- Nb2IrTe6 [C2/m, No. 12]: r2SCAN+rVV10 absorption of a small sphere in water (400 to 700 nm) 12 μm²/μm³, absorption of a small sphere in water (700 to 1350 nm) 8.6 μm²/μm³